Relaxed structures from a DFT study of an O vacancy near the interface of Al2O3 on In-terminated InAs(001)

They can include metastable forms and reference structures, such as a clean host or a free molecule. Learned potentials proposed many of the starting structures, and made any amorphous part.

A periodic cell (Al62As40H2In48O103, charge +1, net moment 1 μB), relaxed in r2SCAN:
255
Lattice="12.2171 0 0 0 12.2171 0 -0.1269 -0.2775 28.9809" pbc="T T T"
In 3.431 5.457 0.059
O 10.352 10.237 0.19
In 2.73 0.137 0.33
In 6.424 8.762 0.43
In 9.096 6.191 0.48
In 6.275 2.87 0.666
In 12.114 9.106 0.669
In 9.226 12.086 0.65
As 1.432 4.196 1.342
As 4.564 7.36 1.604
As 4.455 1.435 1.846
As 10.822 1.442 1.939
As 1.592 10.619 1.904
As 7.471 10.635 1.917
As 7.672 4.597 1.998
As 10.717 7.423 2.076
In 0.156 5.767 3.227
In 2.898 3.024 3.266
In 3.119 8.946 3.267
In 9.216 3.001 3.402
In 6.008 6.026 3.425
In 9.098 9.07 3.377
In 5.944 12.116 3.44
In 0.052 12.093 3.479
As 7.59 1.435 4.826
As 1.535 7.444 4.775
As 1.534 1.466 4.923
As 4.46 4.46 4.862
As 10.759 4.47 4.907
As 7.562 7.555 4.9
As 4.503 10.502 4.905
As 10.646 10.569 4.896
In 12.174 8.954 6.34
In 6.031 2.928 6.37
In 3.002 6.007 6.431
In 9.118 5.987 6.358
In 3.004 12.083 6.418
In 9.08 12.104 6.392
In 12.17 2.905 6.466
In 6.062 9.042 6.462
As 4.53 1.396 7.931
As 10.589 1.4 7.94
As 1.456 4.478 7.942
As 7.556 4.472 7.884
As 10.608 7.493 7.917
As 1.439 10.538 7.877
As 4.548 7.5 7.968
As 7.557 10.603 7.957
In 2.98 2.938 9.426
In 9.047 2.946 9.436
In 9.046 9.008 9.438
In 3.01 9.078 9.415
In 12.106 12.039 9.41
In 6.044 5.937 9.5
In 12.073 5.924 9.462
In 6.027 12.108 9.509
As 1.466 7.486 10.836
As 1.38 1.429 10.902
As 10.575 10.537 10.941
As 7.532 1.469 11.014
As 4.482 4.407 11.018
As 10.55 4.407 11.045
As 7.548 7.485 11.027
As 4.465 10.6 11.022
In -0.045 8.974 12.337
In 2.857 5.942 12.429
In 9.058 12.093 12.444
In 2.936 0.023 12.455
In 12.064 2.821 12.54
In 5.935 8.968 12.524
In 5.978 2.912 12.614
In 9.113 6.016 12.591
As 1.227 10.754 13.822
As 7.47 10.614 13.91
As 1.353 4.411 14.02
As 4.255 7.498 13.985
As 10.836 7.469 13.969
As 7.453 4.544 14.137
As 10.576 1.259 14.152
As 4.445 1.354 14.174
In 9.219 9.176 15.157
In 8.704 2.599 15.345
In 2.81 9.403 15.266
In 3.146 3.213 15.478
In 5.737 5.943 15.585
In -0.049 5.888 15.673
H 8.273 7.724 15.707
In 11.876 11.739 15.712
In 5.9 11.851 15.665
O 7.162 1.328 15.975
O 4.619 10.086 16.041
O 10.942 9.934 16.294
O 4.055 4.892 16.493
O 6.274 7.609 16.745
O 1.467 6.602 17
O 10.94 5.189 17.075
Al 4.972 8.711 17.113
O 1.112 0.1 17.172
O 2.305 2.652 17.333
O 8.114 9.852 17.284
O 8.843 2.617 17.417
O 1.866 9.658 17.36
Al 3.068 5.923 17.543
O 3.681 7.6 17.524
Al 7.857 8.08 17.464
Al 7.216 1.381 17.749
O 9.669 7.777 17.683
O 11.38 1.77 17.763
O 8.105 5.344 17.772
O 5.921 0.13 17.857
Al 0.852 1.704 17.906
Al 9.725 6.018 17.932
Al 10.789 9.149 17.872
Al 1.617 8.055 18.033
Al 1.807 11.163 18.298
O 8.561 0.407 18.49
O 5.421 9.658 18.497
Al 8.189 3.799 18.556
Al 8.615 10.884 18.591
Al 9.901 1.704 18.678
O 6.661 2.851 18.711
O -0.041 8.459 18.75
O 10.378 10.605 18.829
Al 4.971 11.329 18.873
O 3.311 11.629 18.924
Al 2.869 3.145 18.953
O 2.606 4.899 19.028
O 7.294 7.787 19.161
O 5.419 5.254 19.498
O 1.505 2.179 19.591
O 2.248 7.425 19.577
O 9.761 5.851 19.684
O 9.153 2.994 19.841
O 0.755 11.528 19.818
Al 6.417 9.248 19.89
O 4.181 2.651 20.044
Al 5.7 3.619 19.987
Al 6.361 6.569 20.009
O 8.001 10.074 20.054
Al 11.184 11.496 20.119
O 10.61 0.916 20.256
O 0.14 6.129 20.362
Al 11.795 7.846 20.396
Al 1.908 5.786 20.486
O 11.457 3.418 20.604
Al 10.981 5.061 20.593
Al 3.582 7.931 20.579
O 10.082 8.202 20.607
O 5.547 10.877 20.595
O 5.328 7.964 20.658
Al 0.802 2.866 21.049
Al 9.101 6.822 21.229
O 3.033 9.47 21.221
Al 1.535 0.001 21.318
Al 10.049 2.321 21.307
O 7.462 6.104 21.301
Al 9.1 9.628 21.462
O 10.654 10.572 21.542
O 3.288 0.154 21.578
Al 4.246 1.707 21.63
O 6.473 3.624 21.573
O 1.634 4.32 21.646
O 5.926 1.12 21.727
O 3.133 6.604 21.669
Al 4.127 10.776 21.734
O 0.307 8.306 21.913
O 0.798 1.429 22.066
O 10.079 5.499 22.089
O 8.743 1.529 22.229
Al 6.655 11.785 22.25
Al 1.676 9.372 22.445
O 0.897 10.982 22.399
O 8.254 11.01 22.368
O 8.585 8.225 22.498
Al 7.128 2.296 22.654
Al 6.97 5.082 22.687
O 3.688 2.761 22.87
O 10.921 2.914 22.996
O 5.379 10.849 23.024
Al 11.499 10.81 23.084
O 5.188 5.285 23.17
Al 3.831 6.43 23.246
Al 8.994 0.114 23.397
O 8.119 3.825 23.406
Al 1.452 4.564 23.444
O 10.873 0.221 23.494
Al 10.666 4.654 23.547
Al 12.094 1.633 23.639
O 0.035 5.61 23.607
O 3.018 10.365 23.562
O 7.216 0.507 23.798
Al -0.034 7.563 23.761
O 1.797 8.187 23.759
Al 4.682 3.687 23.918
O 7.404 6.234 24.073
O 6.097 2.656 24.217
O 2.782 5.413 24.222
Al 8.517 7.625 24.174
O 11.624 9.455 24.184
O 0.988 3.087 24.272
O 10.339 7.163 24.289
Al 4.342 11.191 24.352
O 4.058 7.582 24.75
Al 2.732 9.159 24.902
O 4.458 0.531 25.026
O 7.052 8.879 24.982
O 9.062 11.315 24.953
Al 8.316 3.523 25.115
O 0.707 0.798 25.181
O 10.002 4.25 25.238
Al 6.446 1.159 25.292
O 4.512 4.306 25.614
O 0.341 7.546 25.632
O 4.35 9.91 25.627
Al 7.666 10.416 25.597
Al 1.326 2.365 25.849
Al 3.797 5.919 25.786
Al 7.19 6.086 25.847
Al 5.5 8.363 25.827
O 8.18 1.923 25.878
Al 12.038 9.256 25.95
O 1.563 10.066 25.976
Al 10.449 6.926 26.065
O 8.646 7.018 26.076
O 6.448 11.58 26.123
O 7.225 4.385 26.276
O 5.599 6.655 26.389
Al 0.825 11.712 26.396
O 11.509 10.885 26.471
Al 9.865 11.343 26.538
Al 4.066 1.182 26.618
O 2.79 2.265 26.694
O 5.644 1.963 26.786
Al 5.628 3.722 26.814
Al 10.911 4.066 26.794
O 0.12 3.043 26.912
O 11.514 5.715 26.957
O 10.652 8.447 26.956
Al 5.152 10.78 27.037
O 2.563 5.978 27.051
Al 0.874 6.668 27.096
O 8.588 10.192 27.092
O 5.681 9.193 27.513
Al 8.788 1.834 27.577
O 9.82 0.408 27.678
O 4.017 11.929 27.663
O 9.973 3.085 27.89
H 9.209 5.357 27.862
O 1.055 0.323 27.952
Al 9.326 8.929 28.055
O 0.937 7.82 28.343
O 5.077 4.108 28.424
In 11.951 1.99 28.746
O 8.17 7.816 28.782
O 7.677 1.427 28.85

A periodic cell (Al62As40H2In48O103, charge +2), relaxed in HSE06:
255
Lattice="12.2171 0 0 0 12.2171 0 -0.1269 -0.2775 28.9809" pbc="T T T"
In 3.26 5.467 0.003
O 8.132 8.015 0.048
In 2.653 0.228 0.293
In 6.231 8.723 0.436
In 11.899 9.291 0.392
In 6.206 2.925 0.627
In 8.988 6.144 0.586
In 9.006 11.96 0.551
As 1.366 4.203 1.411
As 4.421 7.314 1.654
As 10.694 1.318 1.84
As 4.43 1.443 1.844
As 1.489 10.603 1.76
As 10.76 7.496 1.938
As 7.399 10.537 1.972
As 7.589 4.547 2.1
In 0.114 5.857 3.24
In 2.903 3.016 3.302
In 3.026 8.977 3.255
In 9.209 2.926 3.398
In 9.124 9.036 3.372
In 0.007 12.084 3.426
In 5.939 6.008 3.478
In 5.951 12.123 3.452
As 1.534 7.453 4.829
As 1.519 1.423 4.903
As 7.605 1.4 4.883
As 4.451 4.426 4.937
As 10.755 4.456 4.872
As 7.591 7.517 4.896
As 4.484 10.498 4.891
As 10.665 10.542 4.907
In 6.07 2.91 6.436
In 9.154 5.966 6.396
In -0.02 8.973 6.405
In 6.1 9.04 6.438
In 3.025 12.086 6.441
In 9.127 12.073 6.436
In -0.005 2.925 6.453
In 3.026 6.01 6.487
As 10.675 1.386 7.942
As 7.628 4.436 7.943
As 1.514 10.523 7.934
As 4.573 1.369 7.992
As 1.514 4.448 7.987
As 4.634 7.488 7.981
As 10.675 7.459 7.976
As 7.608 10.556 7.986
In 3.062 2.946 9.518
In 9.147 2.896 9.48
In -0.015 5.932 9.542
In 6.125 5.926 9.55
In 9.124 8.99 9.503
In 3.136 9.076 9.458
In 0.007 12.082 9.457
In 6.101 12.065 9.562
As 1.664 7.464 10.911
As 1.539 1.388 11.025
As 10.685 10.566 10.957
As 7.632 1.412 11.059
As 10.693 4.343 11.065
As 4.594 4.405 11.113
As 7.629 7.459 11.096
As 4.555 10.584 11.123
In 0.193 9.101 12.299
In 9.185 12.082 12.526
In -0.008 2.802 12.628
In 9.223 5.919 12.587
In 3.067 5.993 12.615
In 5.996 8.918 12.626
In 3.141 0.064 12.663
In 6.092 2.847 12.684
As 11.11 7.401 13.725
As 7.67 10.474 13.962
As 1.412 10.752 13.975
As 1.589 4.335 14.121
As 10.698 1.245 14.232
As 7.604 4.457 14.163
As 4.535 7.417 14.298
As 4.775 1.268 14.406
In 9.4 8.834 15.009
In 3.06 9.406 15.377
In 8.902 2.624 15.537
In 3.446 3.215 15.615
In 0.173 5.964 15.56
H 8.551 7.329 15.571
In 11.985 11.764 15.859
In 6.273 5.862 16.028
In 6.466 11.564 16.036
O 10.955 9.914 16.233
O 7.433 1.311 16.292
O 4.732 10.036 16.49
O 4.284 4.958 16.652
O 10.889 5.853 16.844
O 1.72 6.685 16.969
O 6.494 7.76 16.982
O 1.47 -0.057 17.181
O 7.992 10.339 17.297
O 2.506 2.55 17.407
O 7.906 5.325 17.353
O 9.434 3.037 17.533
Al 9.394 6.332 17.462
Al 5.05 8.605 17.486
O 1.949 9.48 17.458
O 11.645 1.395 17.689
Al 3.221 5.924 17.692
O 9.328 8.109 17.786
Al 10.663 9.282 17.825
Al 7.323 1.415 18.031
Al 1.128 1.504 17.955
Al 7.625 8.701 18.034
Al 1.302 7.999 18.081
O 6.18 0.078 18.24
O 4.021 7.429 18.355
Al 2.047 10.998 18.353
Al 8.436 4.063 18.565
Al 8.681 11.221 18.65
O 8.799 0.736 18.715
Al 10.381 2.043 18.741
O 11.908 8.433 18.732
O 6.965 2.978 18.791
O 5.931 9.471 18.768
O 10.42 10.774 18.75
Al 2.906 3.104 19.035
O 2.512 4.831 18.985
Al 5.254 11.111 19.081
O 3.57 11.241 19.063
O 9.416 5.625 19.224
O 5.496 5.167 19.552
O 1.859 7.435 19.632
O 7.486 7.624 19.588
O 1.665 1.987 19.685
O 11.749 3.441 19.68
O 0.892 11.481 19.777
O 8.131 10.091 19.927
Al 5.877 3.576 20.048
O 4.308 2.659 20.066
O 9.369 3.211 20.052
Al 11.319 11.538 20.052
Al 10.704 4.762 20.23
O 12.037 6.017 20.219
Al 6.187 6.545 20.219
O 10.825 0.993 20.318
Al 1.593 5.726 20.293
Al 3.517 7.728 20.328
Al 11.664 7.75 20.409
Al 6.624 9.103 20.535
Al 8.849 6.684 20.688
O 5.246 7.901 20.81
O 9.947 8.097 20.801
O 5.703 10.736 20.846
Al 0.513 2.725 20.976
O 3.094 6.202 21.249
O 3.083 9.292 21.187
Al 1.66 -0.046 21.289
Al 9.955 2.167 21.375
Al 9.108 9.725 21.393
O 10.717 10.561 21.427
O 7.338 6.117 21.479
O 3.409 0.068 21.605
Al 4.24 1.668 21.604
O 6.635 3.561 21.641
O 1.468 4.284 21.649
O 9.866 5.479 21.669
O 5.921 1.078 21.75
O 0.322 8.25 21.836
Al 4.146 10.583 21.877
O 1.011 1.357 22.088
O 7.741 8.714 22.154
O 11.31 2.844 22.282
O 0.946 10.921 22.335
O 8.356 11.204 22.286
Al 6.646 11.723 22.316
Al 3.329 4.899 22.376
Al 1.735 9.304 22.368
O 8.771 1.672 22.525
Al 7.061 2.165 22.665
O 3.716 2.98 22.731
Al 6.819 5.11 22.808
O 5.007 5.085 23.003
Al 11.53 10.818 23
O 5.421 10.84 23.172
Al 0.817 4.642 23.36
O 11.778 5.854 23.438
O 10.875 0.225 23.451
Al -0.063 1.606 23.52
O 8.296 4.357 23.542
Al 9.914 5.384 23.455
O 3.095 10.319 23.484
Al 8.995 0.088 23.585
Al 0.006 7.726 23.593
O 7.17 0.507 23.849
Al 7.748 7.912 23.762
O 1.734 8.252 23.792
O 2.408 5.308 23.915
Al 4.728 3.658 24.042
O 9.489 7.088 24.087
O 11.528 9.433 24.055
O 6.238 2.785 24.182
O 6.914 6.436 24.206
O 0.614 3.176 24.278
Al 4.292 11.294 24.375
O 4.375 0.711 24.893
Al 2.716 9.2 24.941
O 6.804 8.963 24.979
O 8.989 11.195 25.053
O 0.67 0.898 25.152
Al 8.27 3.685 25.191
Al 6.453 1.255 25.35
O 9.933 4.398 25.292
Al 3.197 5.971 25.438
O 12.093 7.461 25.383
O 3.701 7.713 25.405
O 4.382 4.587 25.542
Al 7.474 10.495 25.612
O 4.258 10.111 25.684
O 8.123 2.024 25.848
Al 1.136 2.508 25.84
Al 10.209 7.091 25.816
O 1.496 10.19 25.825
Al 7.123 6.293 26.007
Al 11.996 9.281 25.968
Al 5.233 8.409 26.13
O 6.33 11.752 26.163
O 7.1 4.532 26.268
Al 0.744 11.796 26.344
O 2.714 2.504 26.447
O 10.255 8.775 26.446
Al 3.948 1.375 26.482
O 11.483 10.94 26.463
O 5.505 2.208 26.64
O 8.598 7.027 26.591
Al 5.475 3.985 26.808
Al 10.786 4.186 26.844
O 5.774 6.92 26.841
Al 9.782 10.804 26.804
O 2.122 5.939 26.886
Al 0.545 6.76 26.913
O 0.103 3.287 27.006
O 11.209 5.908 27.035
O 8.107 10.01 27.149
Al 5.018 10.974 27.08
Al 8.732 1.703 27.514
O 3.892 -0.03 27.596
O 9.493 0.136 27.625
O 0.459 8.361 27.622
Al 8.892 8.547 27.722
O 5.363 9.406 27.712
O 9.997 2.891 27.788
O 1.004 0.479 27.897
H 9.136 4.998 28.12
O 4.901 4.165 28.436
In 11.871 2.089 28.749
O 9.997 9.872 28.676
O 7.541 1.483 28.766

A periodic cell (Al62As40H2In48O103, charge +1, net moment 1 μB), relaxed in HSE06:
255
Lattice="12.2171 0 0 0 12.2171 0 -0.1269 -0.2775 28.9809" pbc="T T T"
In 3.315 5.471 0.054
In 2.689 0.173 0.328
In 6.355 8.754 0.511
In 8.982 6.145 0.593
In 11.962 9.031 0.56
In 9.302 11.781 0.649
In 6.162 3.02 0.664
As 1.408 4.202 1.457
As 4.481 7.34 1.657
As 1.474 10.586 1.81
As 10.756 1.332 1.895
As 4.412 1.476 1.866
As 7.449 10.592 2.006
As 7.574 4.595 2.147
As 10.645 7.426 2.123
In 3.022 8.967 3.227
In 2.873 2.999 3.34
In 0.09 5.798 3.266
In 9.17 2.918 3.376
In 5.916 12.145 3.436
In 5.92 6.048 3.507
In 9.061 9.039 3.464
In 0.032 12.068 3.466
As 1.517 7.439 4.805
As 7.568 1.405 4.872
As 4.418 4.446 4.937
As 10.719 4.409 4.889
As 4.465 10.493 4.873
As 10.639 10.56 4.931
As 1.495 1.424 4.95
As 7.521 7.537 4.97
In 6.025 2.922 6.4
In 9.111 5.947 6.358
In 12.167 8.948 6.362
In 2.995 12.055 6.417
In 9.075 12.083 6.425
In 12.148 2.89 6.473
In 2.964 5.998 6.479
In 6.024 9.064 6.473
As 4.524 1.369 7.937
As 7.567 4.449 7.907
As 10.615 7.456 7.917
As 1.442 10.523 7.896
As 10.585 1.388 7.964
As 1.438 4.438 7.978
As 4.535 7.499 7.98
As 7.553 10.584 7.986
In 9.082 8.989 9.44
In 3.017 9.075 9.435
In 12.123 12.04 9.422
In 2.979 2.892 9.453
In 9.055 2.93 9.466
In 6.055 5.939 9.488
In 12.077 5.908 9.49
In 6.039 12.114 9.524
As 1.489 7.469 10.841
As 10.609 10.53 10.948
As 1.408 1.374 10.962
As 7.552 1.452 11.044
As 4.522 4.372 10.993
As 7.581 7.466 11.009
As 4.479 10.605 11.025
As 10.562 4.383 11.073
In 0.012 8.988 12.341
In 2.94 5.94 12.392
In 2.957 -0.038 12.54
In 6.014 9.007 12.477
In 9.101 12.084 12.463
In 12.089 2.803 12.564
In 6.005 2.909 12.636
In 9.098 5.98 12.605
As 4.37 7.508 13.897
As 10.82 7.499 13.898
As 1.399 10.567 13.944
As 7.489 10.641 13.924
As 1.423 4.421 13.97
As 10.635 1.218 14.18
As 4.458 1.377 14.205
As 7.462 4.523 14.186
In 9.199 9.145 15.155
In 8.748 2.571 15.374
In 3.169 3.263 15.507
In -0.017 5.936 15.524
In 2.938 9.163 15.482
In 5.722 6.006 15.59
H 8.258 7.699 15.675
In 11.999 11.656 15.687
In 5.897 11.866 15.697
O 7.179 1.324 16.018
O 4.721 10.09 16.137
O 10.963 9.915 16.268
O 4.009 4.993 16.467
O 10.882 5.165 16.786
O 6.363 7.547 16.887
O 1.378 6.695 16.982
O 1.149 0.077 17.205
O 3.74 7.685 17.151
Al 5.131 8.742 17.204
O 2.375 2.62 17.336
O 8.228 9.822 17.263
O 8.912 2.661 17.421
Al 3.02 6.069 17.516
O 1.743 9.632 17.462
O 9.706 7.752 17.646
Al 7.917 8.078 17.577
Al 7.242 1.349 17.782
O 11.449 1.809 17.811
Al 9.781 5.975 17.777
O 6.011 0.04 17.935
Al 0.914 1.687 17.92
O 8.147 5.345 17.86
Al 10.732 9.195 17.852
Al 1.345 8.071 18.105
Al 1.834 11.153 18.36
O 8.645 0.461 18.453
Al 8.638 10.953 18.52
Al 8.204 3.776 18.569
Al 9.967 1.759 18.71
O 6.707 2.792 18.744
O 5.58 9.569 18.655
O 10.397 10.653 18.806
O 2.623 4.894 18.939
O 12.003 8.457 18.893
O 3.389 11.498 18.933
Al 2.926 3.148 18.952
Al 5.062 11.229 18.972
O 2.393 7.38 19.341
O 7.478 7.742 19.304
O 5.519 5.158 19.492
O 10.026 5.907 19.519
O 1.591 2.135 19.587
O 9.195 3.049 19.863
O 0.76 11.544 19.856
Al 6.378 6.527 19.966
O 8.011 10.224 19.955
O 4.219 2.664 20.087
Al 5.787 3.555 20.054
Al 11.172 11.526 20.134
Al 6.546 9.176 20.192
O 10.593 0.944 20.307
O 0.233 6.184 20.341
Al 1.948 5.729 20.405
O 11.536 3.393 20.492
Al 11.143 5.041 20.543
O 5.279 7.833 20.548
Al 11.645 7.83 20.546
Al 3.555 7.941 20.515
O 5.544 10.829 20.749
Al 9.109 6.601 20.9
Al 0.832 2.808 21.021
O 9.896 8.166 20.972
O 3.013 9.437 21.247
O 7.491 6.105 21.296
Al 1.518 -0.031 21.378
Al 10.083 2.4 21.364
Al 8.942 9.759 21.407
O 3.104 6.553 21.515
O 10.61 10.549 21.513
O 3.273 0.132 21.615
Al 4.213 1.686 21.646
O 6.681 3.599 21.592
O 1.719 4.245 21.551
O 5.902 1.106 21.679
O 10.137 5.504 21.899
O 0.313 8.292 21.942
Al 4.075 10.73 21.883
O 7.378 8.817 21.955
O 0.812 1.417 22.089
Al 6.593 11.754 22.236
O 8.757 1.681 22.349
O 8.27 11.175 22.337
O 0.861 10.952 22.436
Al 1.663 9.352 22.488
Al 7.067 2.181 22.616
Al 7.088 5.113 22.716
O 3.813 2.754 22.927
O 10.965 2.986 22.943
O 5.281 5.211 23.014
Al 3.988 6.383 22.987
Al 11.439 10.778 23.078
O 5.358 10.903 23.144
Al 1.5 4.55 23.338
Al 8.979 0.201 23.443
O 0.153 5.611 23.414
Al 6.713 8.15 23.416
O 10.85 0.218 23.489
O 8.452 4.335 23.538
Al 12.06 1.702 23.641
Al 10.485 4.945 23.598
O 3.027 10.388 23.597
O 7.149 0.574 23.786
Al 0.048 7.434 23.788
O 1.86 8.202 23.776
Al 4.785 3.746 23.931
O 2.844 5.521 24.05
O 7.214 6.601 24.017
O 11.551 9.381 24.144
O 6.325 2.854 24.173
O 1.057 3.123 24.256
O 10.505 6.742 24.276
Al 4.284 11.286 24.447
O 6.554 9.09 24.928
O 8.939 11.338 24.947
O 4.485 0.666 25.031
Al 2.657 9.177 25.048
Al 8.357 3.631 25.144
O 0.608 0.902 25.232
Al 6.49 1.287 25.325
O 10.081 4.173 25.346
Al 7.492 10.482 25.528
O 4.532 4.532 25.56
O 3.662 7.732 25.607
Al 3.427 5.937 25.728
O 0.47 7.563 25.659
Al 7.309 6.364 25.826
O 4.221 10.133 25.789
O 8.181 2.007 25.886
Al 1.302 2.454 25.865
Al 12.001 9.274 25.88
Al 10.439 6.873 26.001
O 1.448 10.162 25.986
O 7.256 4.6 26.191
Al 5.223 8.446 26.2
O 6.44 11.726 26.209
O 11.393 10.918 26.409
Al 0.682 11.787 26.411
O 8.752 7.068 26.487
Al 4.092 1.369 26.604
O 5.856 6.886 26.59
Al 9.708 11.153 26.556
O 5.631 2.22 26.682
O 2.777 2.384 26.678
Al 5.665 3.999 26.794
Al 10.926 4.045 26.873
O 10.729 8.422 26.851
O 8.429 9.927 26.895
O 0.212 3.152 27.026
O 11.448 5.731 27.018
O 2.344 5.726 27.089
Al 5.112 10.98 27.122
Al 0.78 6.644 27.155
Al 8.726 1.786 27.605
O 4.032 -0.036 27.732
O 9.45 0.181 27.713
Al 9.132 8.551 27.738
O 5.522 9.405 27.733
O 10.093 2.867 27.901
O 0.975 0.367 27.987
H 9.258 5.052 28.131
O 5.014 4.238 28.41
O 0.945 7.646 28.515
O 7.528 1.69 28.818
In 11.974 2.068 28.817
O 8.052 7.726 28.918
O 10.062 9.725 28.915
